Computed values

According to PET-MAD-S 1.6 (machine-learned potential), Ti6AlSiC4 (space group P-6m2) has a formation energy from the elements of -0.9 eV per atom.

At the EAM (force field) level, CuCoNi (space group I4mm) shows a Voigt–Reuss–Hill shear modulus of 70.79 GPa, a polycrystalline Young's modulus (Hill) of 184.6 GPa, a C11 of 278.9 GPa, a C12 of 64.75 GPa, a C13 of 129.8 GPa and a C33 of 207.6 GPa.

At the LDA level, ordered Mg0.25Cd0.5Zn0.25S (space group P3m1) (constrained to the MgCd2ZnSe4 lattice) shows a calculated band gap of 1.2 eV.

According to PBE+U, LiCuMnO3 (space group C2/m) has an a-axis lattice constant of 5.321 angstrom, a b lattice parameter of 8.757 angstrom, a lattice constant c of 5.471 angstrom and a conventional-cell β of 114.7 deg.